Si(100)-(2×1) with 0.5 ML NH2 and 0.5 ML H (one of each on every dimer, NH2 all on one side of the row), band of the wag of NH2 bonded to Si (mixed with the Si-N stretch of NH2 bonded to Si; 4 modes per cell) at the reacting site before the step N-H* + HfCl4 → N-HfCl3* + HCl, 1.2 nm² cell | PBEsol (remark: not checked against measurements; rough, from few k-points) | total in-plane IR intensity per cell (both components added): 820 km/mol
amorphous SiO2 with 4.1 OH per nm², band of the O-H stretch of OH bonded to Si (2 modes per cell) at the reacting site before the step O-H* + SiMe3Cl → O-SiMe2Cl* + CH4, 1.5 nm² cell | rev-vdW-DF2 (remark: not checked against measurements; one small patch, and a learned potential made the glass) | absolute IR intensity A per cell (E-field perpendicular to the surface): 61 km/mol
hydroxyl-covered (0001) face of alpha-Al2O3 with 15.3 bridged OH groups/nm², band of the O-H stretch of hydrogen-bonded OH bonded to two Al (the 2nd highest in wavenumber of 3 such; one mode per cell) at the reacting site after the step O-H* + SiMe3Cl → O-SiMe3* + HCl, 1.4 nm² cell | rev-vdW-DF2 (remark: not checked against measurements; the product may have lower forms) | absolute IR intensity A per cell (E-field perpendicular to the surface): 0.2 km/mol
β-Si3N4(0001) with NH2 and NH coverages of 6.0 and 6.0 nm⁻², band of the rock of CH3 bonded to Si (the 3rd highest in wavenumber of 3 such; 2 modes per cell) at the reacting site after the step N-H* + SiMe3Cl → N-SiMe2Cl* + CH4, 1.5 nm² cell | PBEsol (remark: not checked against measurements; the product may have lower forms; rough, from few k-points) | total in-plane IR intensity per cell (both components added): 120 km/mol